First-principles data

Bi1 Pd1 Ti2 (space group P-3m1, no. 164) / r²SCAN+rVV10 / titanium 3d density of states at the Fermi energy per eV per titanium atom: 0.76 / palladium 4d density of states at the Fermi energy per eV per palladium atom: 0.17 / bismuth 6s density of states at the Fermi energy per eV per bismuth atom: 0.020 / bismuth 6p density of states at the Fermi energy per eV per bismuth atom: 0.47
Mn3 Ta1 V2 (space group P4/mmm, no. 123) / r²SCAN / cell volume per atom: 13.9 A^3/atom